Computed values

Task: estimate the CCSD(T)//ωB97X-D3(BJ) result for the dissociative attachment process e + C2F6 → CF3 + CF3⁻ in the gas phase (parent molecule: hexafluoroethane) (remark: not checked against measurements).
Answer: Eth (thermochemical, 0 K) 2.43 eV

Task: estimate the r2SCAN meta-GGA result for a regular As-As bond near the interface of Al2O3 on As-terminated In0.5Ga0.5As(001) (1.2 Å into the In0.5Ga0.5As from interface 1, the upper As-terminated (001) face of In0.5Ga0.5As against Al2O3, total charge 0, reaction: among the atoms of As-As + HF, a step that breaks As-As, Al-O and F-H and forms As-As, As-H, Al-F and Al-F) (remark: one path at one site in one model; an end point may not be fully relaxed; the path dips below its start; not checked against measurements).
Answer: reaction energy ΔEr (EFS − EIS) -1.54 eV

Task: estimate the r2SCAN+rVV10 result for an S atom (bonded to 6 F) of intact adsorbed SF6 on bare α-Al2O3 (0001) substrate (coverage 0.73 × 10¹⁴ cm⁻²).
Answer: smallest bond length d(S–F) 1.55 Å, maximum S–F bond length 1.67 Å and height along the surface normal, measured from the adsorbate-free slab's topmost heavy atom 3.4 Å

Task: estimate the optB88-vdW//r2SCAN+rVV10 result for the reaction RuO4 → RuO3* + O* at a full inhibitor layer of 1,2,4-triazole (bound by triazole → C2H3N3*; 3.8 per nm²), less one molecule per cell, on clean Ru(0001) surface (1.57 nm² supercell) (remark: not checked against measurements).
Answer: reaction energy to the adsorbed products, relative to the separated reactants -4.74 eV

Task: estimate the ωB97X-D3(BJ) result for the gas-phase reaction Al(CH3)3 + Si(OH)(OSiH3)3 → Al(CH3)2(OH) + Si(CH3)(OSiH3)3 (second reactant: a molecular model of a lone silanol; surface modeled: silica).
Answer: S(products) − S(reactants) at 298 K and 1 bar -17.7 J/(mol K) and zero-point energy correction to the reaction enthalpy 4.8 kJ/mol

Q: What does HSE06 on r2SCAN+rVV10 geometries give for a free-standing (010) film of 4 cation layers cut from polar orthorhombic (Pca21) ZrO2 (polar axis c, with 2 × (O replaced by 2 F) on each face per 27 Å² cell) (remark: not checked against measurements; it may have no barrier to the lower form; only metastable; the k-mesh can miss a band edge)?
A: The electron affinity (EA) from the bulk conduction band minimum, higher-vacuum-level face is 5.16 eV and the EA (bulk band edge, lower-vacuum-level surface) is 3.25 eV.

Q: What does r2SCAN on HSE06 geometries give for substitutional Cr on the Si site (CrSi) in 4H-CSi (4H polytype, charge +1, spin 1/2, on the hexagonal site of Si, about C1 symmetry, nucleus: C with 1 Cr at 1.89 Å and 3 Si at 1.91 Å, 1.89 Å from the atom with the most spin)?
A: The integrated spin magnetization in the atom's Voronoi volume is -0.039 electrons.

Task: estimate the ωB97M-V//ωB97X-D3(BJ) result for the vapor-phase elimination of atomic F from SF4 to give SF3 (remark: not checked against measurements).
Answer: bond dissociation energy at 0 K 4.06 eV

Q: What does rev-vdW-DF2 give for the reaction SiI3OC(CH3)(CHC(CH3)(O))* → acac* + SiI3* on Si-terminated NiSi2(111) (acac: acetylacetonate) (remark: this method missed its lab check; only an estimate, as no saddle converged)?
A: The transition-state energy relative to the gas-phase reactant is -1.27 eV.

Q: What does HSE06 hybrid DFT give for substitutional Ta on the Al site (TaAl) in ordered In0.125Al0.875N (Cm) (chemically ordered alloy, 4b site, 4 N neighbors, mean bond length 1.90 Å) (remark: spin-orbit coupling matters here, and is left out; less sure for a partly filled d or f shell; the host's gap may be too narrow)?
A: The (2+/1+) CTL above the VBM is 3.15 eV, the (2+/1+) CTL below the CBM is 1.40 eV, the (1+/0) CTL above the VBM is 3.86 eV and the (1+/0) CTL below the CBM is 0.69 eV.

Task: estimate the PBEsol ΔSCF on r2SCAN geometries result for the H–B complex (H(i)–B(Si)) in alpha-quartz O2Si (charge 0, atom: O with 1 H at 0.97 Å and 1 Si at 1.63 Å, 1.0 Å from the defect) (remark: such values missed their lab check).
Answer: O 1s core-level binding energy shift from the defect-free crystal 0.23 eV

Task: estimate the a collision-limit estimate on ωB97M-V//PBE0-D3(BJ) result for the gas-phase reaction SeH → Se + H (remark: not checked against measurements).
Answer: log10 of an upper bound on the high-pressure rate constant in s⁻¹ at 200 °C -19.3, log10 of an upper bound on the high-pressure rate constant in s⁻¹ at 300 °C -13.3 and log10 of an upper bound on the high-pressure rate constant in s⁻¹ at 400 °C -9.0

Task: estimate the r2SCAN meta-GGA result for an O vacancy in amorphous InGaZnO4 (168-atom sample no. 2) (remark: a learned potential made the glass; not checked against measurements).
Answer: long-range migration barrier from the lowest-energy site, charge state +2 1.15 eV

Q: What does transition-state theory on ωB97M-V//r2SCAN+rVV10 give for the reaction GaCl(g) + H* → GaHCl* (insertion in a surface bond) at a surface Ga atom on GaN (0001) face covered with adsorbed hydrogen (H-covered to 0.75 monolayer, 1.05 nm² periodic surface cell) (remark: not checked against measurements)?
A: The log10 of the reaction rate per free site in s⁻¹ from the gas at 1 Torr and 700 °C is -0.5, the log10 of the reaction rate per free site in s⁻¹ from the gas at 1 Torr and 900 °C is 0.0, the log10 of the reaction rate per free site in s⁻¹ from the gas at 1 Torr and 1100 °C is 0.3, the common logarithm of the rate constant in s⁻¹ for the adsorbed reactant to cross the barrier at 700 °C is 1.9, the common logarithm of the rate constant in s⁻¹ for the adsorbed reactant to cross the barrier at 900 °C is 3.8 and the common logarithm of the rate constant in s⁻¹ for the adsorbed reactant to cross the barrier at 1100 °C is 5.2.

Task: estimate the r2SCAN meta-GGA result for an O atom (bonded to 3 In and 1 Ga; 2.44 Å from the defect) at interstitial H (charge -1; as H on metal; nearest metals Zn at 1.7 Å, In at 1.8 Å, In at 2.4 Å, In at 3.1 Å and Zn at 3.6 Å) in amorphous indium gallium zinc oxide with an atomic ratio of In:Ga:Zn = 2:1:2 (remark: such values missed their lab check; a learned potential made the glass; usually not the lowest form at this charge; the sign means little, as η is near 1).
Answer: ¹⁷O quadrupole coupling C_Q (eQV_zz/h) 3.43 MHz and electric-field-gradient (EFG) asymmetry η 0.94

Q: What does ωB97M-V//ωB97X-D3(BJ) give for gaseous CoCl(OH)⁺ (cation of: chloro(hydroxo)cobalt)?
A: The ground-state multiplicity is 5.

Q: What does CCSD(T)//ωB97X-D3(BJ) give for the abstraction reaction ZrCl4 + H → ZrCl3 + HCl in the gas phase (remark: the same calculation in ωB97M-V missed its lab check on transition metals' reaction enthalpies)?
A: The reaction enthalpy ΔHr (298 K) is 45.5 kJ/mol.

Q: What does transition-state theory on optB88-vdW//r2SCAN+rVV10 (no better than guessing on published processes) give for the initial uptake of MoCl5 after the inhibitor bis(dimethylamino)dimethylsilane (100 Pa; a full layer wherever it stays) on Cu2O(100) (native Cu oxide model, 5.6 bridging OH/nm²) vs. a-SiO2 (4.1 OH/nm²) (under 10 Pa of precursor) (remark: r2SCAN+rVV10 missed its lab check on sticking probabilities; first steps on ideal surfaces, not a film's selectivity; one patch of a glass that a learned potential made; the slab has a lower form; this approach missed its lab check on selectivity; uptake on oxidised Cu may be too high)?
A: The log10(rate on oxidised Cu / rate on SiO2) at 250 °C is 6.6.

Q: What does rev-vdW-DF2 give for the decomposition of surface-bound CHCHC to surface-bound CHC and CH on silicon-terminated tetragonal WSi2(112) (remark: a much lower path may exist)?
A: The length of the breaking C-C bond at the TS is 2.10 Å, the magnitude of the TS imaginary frequency with the slab atoms held fixed is 485 1/cm, the net Bader charge of the adsorbate at the transition state is -3.09 e and the ZPE(TS) − ZPE(reactant state) is -0.10 eV.

Q: What does optB88-vdW//rev-vdW-DF2 give for the MoH* + H* → Mo* + H2* step on the Si-terminated (110) facet of Mo3Si (remark: this method puts whole depositions too far uphill)?
A: The energy of reaction with all species adsorbed separately is 0.09 eV.

Task: estimate the DFT-LDA result for Pca2₁ HfO2 with 6.25% Bi on cation sites, compensated by vacancies on 1.56% of O sites (cell and ions relaxed to zero stress, single Hf30Bi2O63 SQS cell, single-domain state, 1 along the long axis, 3 along P measured from the fluorite phase) (remark: not checked against measurements).
Answer: piezoelectric charge constant d33 -2.3 pm/V, piezoelectric charge constant d31 -2.0 pm/V, piezoelectric charge constant d32 -2.1 pm/V, piezoelectric charge constant d15 -2.3 pm/V, piezoelectric charge constant d24 7.3 pm/V and thin-film piezoelectric coefficient d33,f along c, substrate-clamped -3.73 pm/V

Q: What does TASK on r2SCAN geometries give for β-Ga2O3 (C2/m) with Si on 1.67% of the Ga sites (6.3×10²⁰ cm⁻³) (periodic array of neutral dopants, site beside 4 O, at the undoped r2SCAN lattice, no spin-orbit coupling) (remark: not checked against measurements)?
A: The valence-band shift ΔEv relative to the undoped crystal, aligned at the host cores is -0.017 eV, the Bloch spectral weight of the VB edge is 97 %, the Si-projected weight of the valence-band edge is 0.0 %, the EC(doped) − EC(undoped) with the host cores aligned is -0.038 eV, the CBM spectral weight is 100 % and the Si contribution to the conduction band minimum is 0.3 %.

Task: estimate the scalar-relativistic PBE0 result for a free pair of neutral cadmium and bismuth atoms (lowest electronic state obtained, classical binary collision, repulsive part of the potential only, energy in the centre-of-mass frame) (remark: not checked against measurements).
Answer: momentum-transfer cross section at 100 eV 5.89 Å², momentum-transfer cross section at 300 eV 3.91 Å², momentum-transfer cross section at 1000 eV 2.26 Å² and momentum-transfer cross section at 3000 eV 1.27 Å²

Task: estimate the ωB97X-D3(BJ) result for an intermediate of the gas-phase ligand exchange NbCl5 + Al(N(CH3)2)3 → Nb(N(CH3)2)Cl4 + Al(N(CH3)2)2Cl (singlet spin state, old bonds retained alongside the new).
Answer: Al–Cl separation for the bond created by the reaction 2.26 Å and Mayer bond order for the aluminum–chlorine bond established in the course of the reaction 0.64